[MACE-MPA-0 (machine-learned potential)] ScGd₃C (Pm3̄m, No. 221), at the lattice parameters of Gd₃ScO: frequency of the lowest Γ-point optical mode (negative values denote imaginary frequencies) = 79.93 cm⁻¹